Calculated properties

Within DFT (r2SCAN), a (110)-oriented surface of orthorhombic Al4 C1 O4 [No. 36] (Al-terminated, with Al and CO₂ beneath, from the bulk band edges) is found to have an ionization energy of 5.63 eV.
A (100)-oriented surface of monoclinic Cu1 O5 Ti2 [No. 15] (CuO-terminated, with O beneath, from the bulk band edges) was studied in hybrid DFT (HSE06), where its ionization energy equals 7.23 eV.
A (010)-oriented surface of montroydite (HgO) (HgO-terminated, with HgO beneath, from the bulk band edges) was studied in r²SCAN+rVV10, where its ionization energy equals 5.78 eV.
A (001)-oriented surface of triclinic Cu1 Dy2 O14 S2 Te2 [No. 2] (Dy-terminated, with O beneath, from the bulk band edges) was studied in hybrid DFT (HSE06) (remark: 4f levels left out), where its ionization energy equals 8.17 eV.
Within DFT (r2SCAN), the (010) surface of NdP5 [P21/m] (ending in NdP over P, from the bulk band edges) (remark: 4f levels left out) is found to have an ionization energy of 4.24 eV.
Within hybrid DFT (HSE06), a (110)-oriented surface of cubic GeTe [No. 225] (terminated by half a plane of GeTe, with GeTe beneath, from the bulk band edges) is found to have an ionization energy of 4.43 eV.
Within r²SCAN+rVV10, a (100)-oriented surface of orthorhombic Ag2 S2 Sn1 Te1 [No. 36] (Ag-terminated, with S beneath, from the bulk band edges) is found to have an ionization energy of 5.32 eV.
Within r²SCAN+rVV10, a (011)-oriented surface of triclinic C₁₀H₁₄CdN₄O₄ [No. 2] (H-terminated, with H (out of NH₂), C, C (out of CN), C, H, N (out of CN), NH (out of NH₂), H and C beneath, from the bulk band edges) is found to have an ionization energy of 5.42 eV.
Within DFT (r2SCAN), a (101̄2)-oriented surface of trigonal Cd1 S1 Se1 Zn1 [No. 156] (terminated by half a plane of Cd, with Se beneath, from the bulk band edges) is found to have an ionization energy of 5.93 eV.
Within DFT (r2SCAN), the (11-20) surface of ZnTi(SO4)3 [R3c] (ending in 3 O over O, S and S2O3, from the bulk band edges) is found to have an ionization energy of 9.81 eV.
Within hybrid DFT (HSE06), a (111)-oriented surface of kieserite-type ZnSeO₄·H₂O (H-terminated, with H, O, O and O beneath, from the bulk band edges) is found to have an ionization energy of 8.94 eV.
The (10-14) surface of CaAl2As2O7 [R32] (ending in O over Al, O and O, from the bulk band edges) was studied in DFT (r2SCAN), where its ionization energy equals 6.30 eV.
Within DFT (r2SCAN), a (111̄)-oriented surface of monoclinic Ag1 La1 O8 W2 [No. 12] (terminated by 2 O, with WO beneath, from the bulk band edges) is found to have an ionization energy of 6.41 eV.
Within r²SCAN+rVV10, a (001)-oriented surface of orthorhombic C₇H₈BNO₂ [No. 19] (H-terminated, with CH, H, H, CO, H, BO, C, HN and CH beneath, from the bulk band edges) is found to have an ionization energy of 6.03 eV.
A (101̄)-oriented surface of monoclinic Ba2 Ca1 Se4 Sr1 [No. 10] (Se-terminated, with BaSr beneath, from the bulk band edges) was studied in r²SCAN+rVV10, where its ionization energy equals 4.49 eV.
Within hybrid DFT (HSE06), a (100)-oriented surface of orthorhombic B4 O7 Sr1 [No. 31] (B-terminated, with 2 O beneath, from the bulk band edges) is found to have an ionization energy of 9.12 eV.
The (101) surface of La2MgO4 [I4/mmm] (ending in MgO over O, from the bulk band edges) was studied in DFT (r2SCAN), where its ionization energy equals 5.26 eV.
Within hybrid DFT (HSE06), a (001)-oriented surface of orthorhombic H6 Li3 Rh1 [No. 62] (H-terminated, with Li, 2 H and Rh beneath, from the bulk band edges) is found to have an ionization energy of 6.25 eV.
A (100)-oriented surface of orthorhombic As4 Ca3 In2 [No. 58] (terminated by half a plane of Ca, with In beneath, from the bulk band edges) was studied in hybrid DFT (HSE06), where its ionization energy equals 3.68 eV.
A (010)-oriented surface of monoclinic La1 P5 [No. 11] (P-terminated, with half a plane of P, half a plane of P, P and La₂P₂ beneath, from the bulk band edges) was studied in DFT (r2SCAN), where its ionization energy equals 4.61 eV.
Within r²SCAN+rVV10, a (104̄)-oriented surface of monoclinic P6 Sb4 Se18 [No. 14] (Se-terminated, with Se and Se beneath, from the bulk band edges) is found to have an ionization energy of 5.91 eV.
A (100)-oriented surface of orthorhombic Al1 S5 Sr2 Y1 [No. 36] (Al1 S5 Sr2 Y1-terminated, with Al1 S5 Sr2 Y1 beneath, from the bulk band edges) was studied in hybrid DFT (HSE06), where its ionization energy equals 5.78 eV.
A (011)-oriented surface of syngenite K₂Ca(SO₄)₂·H₂O (terminated by H (out of H2O), with O, OH (out of H2O) and O beneath, from the bulk band edges) was studied in DFT (r2SCAN), where its ionization energy equals 6.45 eV.
The (110) surface of LaNb3O9 [C2/m] (ending in 2 O (out of NbO2) over Nb (out of NbO2) and O, from the bulk band edges) was studied in DFT (r2SCAN), where its ionization energy equals 8.45 eV.
A (102̄)-oriented surface of monoclinic Bi1 Sb1 Te3 [No. 11] (Te-terminated, with BiTe, Sb and Te beneath, from the bulk band edges) was studied in hybrid DFT (HSE06), where its ionization energy equals 5.29 eV.
Within r²SCAN+rVV10, a (101̄)-oriented surface of monoclinic O3 S1 [No. 14] (O-terminated, with S beneath, from the bulk band edges) is found to have an ionization energy of 9.71 eV.
Within hybrid DFT (HSE06), the (102) surface of chalcopyrite AgAlSe2 [I-42d] (ending in Se over Ag2Al2Se2, from the bulk band edges) is found to have an ionization energy of 6.43 eV.
The (10-1) surface of ZnC4N2S4O8F12 [P21/c] (ending in F (out of OF) over F (out of NF), C, F, O, SF, O, N (out of NF), CF, O (out of OF), F, O, S, Zn, S, O, F, OF, CF, NF, C, O, F, SF, O, O, SF, F, O, C, NF, CF, OF and F, from the bulk band edges) was studied in hybrid DFT (HSE06), where its ionization energy equals 9.02 eV.
Within hybrid DFT (HSE06), a (112̄0)-oriented surface of low-pressure Mg₃BN₃ (Mg₃BN₃-terminated, with Mg₃BN₃ beneath, from the bulk band edges) is found to have an ionization energy of 4.80 eV.
A (112)-oriented surface of tetragonal S2 Sr1 [No. 140] (S-terminated, with Sr₂S₂ beneath, from the bulk band edges) was studied in DFT (r2SCAN), where its ionization energy equals 4.00 eV.
The (100) surface of YScO3 [Pnma] (ending in 2 O over YO, from the bulk band edges) was studied in hybrid DFT (HSE06), where its ionization energy equals 7.07 eV.
Within hybrid DFT (HSE06), the (211) surface of YWB4 [Pbam] (ending in YWB4 over YWB4, from the bulk band edges) is found to have an ionization energy of 4.42 eV.